Computed values

SCAN gives TiV₂Si₆ (space group C222, no. 21) a N(E) within ~0.2 eV of EF of 0.312 states/eV per atom.

DFT-PBEsol gives HfZr2TiO8 (space group R3m) a unit cell dimension a of 3.544 Å, a cell parameter along the c axis of 34.23 Å, a mass density of 7.180 g/cm³ and an average distance from each atom to its closest neighbor of 2.123 Å.